ordered MgTe0.25Se0.5S0.25 in P-4m2, fluorine-for-sulfur substitution (F_S), at the defect's most favorable μ limit by r²SCAN+rVV10 with HSE06 band edges -> energy of formation for net charge +1 with the electron chemical potential at the VBM -0.37 eV